DFT results

Calculations on an H atom (of a hydroxyl; nearest O at 0.990 and 1.85 Å; its O has In at 2.18 Å (which has 5 O), In at 2.20 Å (5 O), Zn at 2.45 Å (4 O)) at an O vacancy holding two H (charge +2; as one H on metal and a hydroxyl; the missing O was bonded to 2 In and 2 Ga; nearest metals Ga at 1.8 Å, In at 2.0 Å, Ga at 2.4 Å, In at 2.6 Å and In at 3.7 Å) in amorphous InGaZnO4 (cooled at 270 K/ps) with LAK on r2SCAN geometries (remark: such values missed their lab check, which had only other elements; a learned potential made the glass) yield a ²H NMR quadrupolar coupling parameter C_Q of 0.221 MHz and an asymmetry η_Q of the quadrupole coupling tensor of 0.02.